DFT results

tetragonal Co2Ga3Mn (P4/mmm) was studied in PBEsol (remark: doubtful), where its 589 nm refractive index equals 2.626 and its 589 nm extinction coefficient equals 2.765.